{"compound": "free pair of neutral sulfur and thallium atoms", "system": "lowest electronic state found, interaction energy divided by the bare nuclear Coulomb repulsion", "method": "scalar-relativistic r²SCAN", "remark": "not checked against measurements", "Coulomb screening function at an internuclear distance of 0.3 Å": 0.123, "Coulomb screening function at an internuclear distance of 0.35 Å": 0.0965, "Coulomb screening function at an internuclear distance of 0.4 Å": 0.0768, "Coulomb screening function at an internuclear distance of 0.45 Å": 0.0615, "Coulomb screening function at an internuclear distance of 0.5 Å": 0.0497, "Coulomb screening function at an internuclear distance of 0.6 Å": 0.0338}
{"compound": "free pair of neutral boron and aluminum atoms", "system": "lowest electronic state found, interaction energy divided by the bare nuclear Coulomb repulsion", "method": "scalar-relativistic r²SCAN", "remark": "not checked against measurements", "Coulomb screening function at an internuclear distance of 0.3 Å": 0.239, "Coulomb screening function at an internuclear distance of 0.35 Å": 0.199, "Coulomb screening function at an internuclear distance of 0.4 Å": 0.164, "Coulomb screening function at an internuclear distance of 0.45 Å": 0.135, "Coulomb screening function at an internuclear distance of 0.5 Å": 0.112, "Coulomb screening function at an internuclear distance of 0.6 Å": 0.0779}
{"compound": "free pair of neutral technetium and tin atoms", "system": "lowest electronic state found, interaction energy divided by the bare nuclear Coulomb repulsion", "method": "scalar-relativistic r²SCAN", "remark": "not checked against measurements; r2SCAN's free Tc atom has a configuration that isn't the lowest in CCSD(T)", "Coulomb screening function at an internuclear distance of 1.1 Å": 0.00558, "Coulomb screening function at an internuclear distance of 1.2 Å": 0.00403, "Coulomb screening function at an internuclear distance of 1.3 Å": 0.00288, "Coulomb screening function at an internuclear distance of 1.4 Å": 0.00205, "Coulomb screening function at an internuclear distance of 1.5 Å": 0.00143, "Coulomb screening function at an internuclear distance of 1.6 Å": 0.000960}
{"compound": "free pair of neutral iron and copper atoms", "system": "lowest electronic state found, interaction energy divided by the bare nuclear Coulomb repulsion", "method": "scalar-relativistic r²SCAN", "remark": "not checked against measurements", "Coulomb screening function at an internuclear distance of 1.2 Å": 0.00317, "Coulomb screening function at an internuclear distance of 1.3 Å": 0.00212, "Coulomb screening function at an internuclear distance of 1.4 Å": 0.00133, "Coulomb screening function at an internuclear distance of 1.5 Å": 0.000799, "Coulomb screening function at an internuclear distance of 1.6 Å": 0.000424, "Coulomb screening function at an internuclear distance of 1.8 Å": -2.94e-05}
{"compound": "an isolated pair of neutral P and Sc atoms", "system": "lowest electronic state found, the interaction energy over the bare nuclei's repulsion", "method": "scalar-relativistic r²SCAN", "remark": "not checked against measurements", "Coulomb screening function at an internuclear distance of 0.15 Å": 0.362, "Coulomb screening function at an internuclear distance of 0.2 Å": 0.277, "Coulomb screening function at an internuclear distance of 0.25 Å": 0.220, "Coulomb screening function at an internuclear distance of 0.3 Å": 0.181, "Coulomb screening function at an internuclear distance of 0.35 Å": 0.145, "Coulomb screening function at an internuclear distance of 0.4 Å": 0.117}
{"compound": "free pair of neutral cadmium and xenon atoms", "system": "lowest electronic state found, interaction energy divided by the bare nuclear Coulomb repulsion", "method": "scalar-relativistic r²SCAN", "remark": "not checked against measurements", "Coulomb screening function at an internuclear distance of 2.4 Å": 0.000147, "Coulomb screening function at an internuclear distance of 2.6 Å": 8.97e-05, "Coulomb screening function at an internuclear distance of 2.8 Å": 5.44e-05, "Coulomb screening function at an internuclear distance of 3 Å": 3.23e-05, "Coulomb screening function at an internuclear distance of 3.25 Å": 1.6e-05, "Coulomb screening function at an internuclear distance of 3.5 Å": 7.14e-06}
{"compound": "an isolated pair of neutral S and Se atoms", "system": "lowest electronic state found, the interaction energy over the bare nuclei's repulsion", "method": "scalar-relativistic r²SCAN", "remark": "not checked against measurements", "Coulomb screening function at an internuclear distance of 0.5 Å": 0.0694, "Coulomb screening function at an internuclear distance of 0.6 Å": 0.0460, "Coulomb screening function at an internuclear distance of 0.7 Å": 0.0315, "Coulomb screening function at an internuclear distance of 0.8 Å": 0.0226, "Coulomb screening function at an internuclear distance of 0.9 Å": 0.0166, "Coulomb screening function at an internuclear distance of 1 Å": 0.0122}
{"compound": "free pair of neutral manganese and ruthenium atoms", "system": "lowest electronic state found, interaction energy divided by the bare nuclear Coulomb repulsion", "method": "scalar-relativistic r²SCAN", "remark": "not checked against measurements", "Coulomb screening function at an internuclear distance of 0.25 Å": 0.176, "Coulomb screening function at an internuclear distance of 0.3 Å": 0.137, "Coulomb screening function at an internuclear distance of 0.35 Å": 0.107, "Coulomb screening function at an internuclear distance of 0.4 Å": 0.0853, "Coulomb screening function at an internuclear distance of 0.45 Å": 0.0686, "Coulomb screening function at an internuclear distance of 0.5 Å": 0.0559}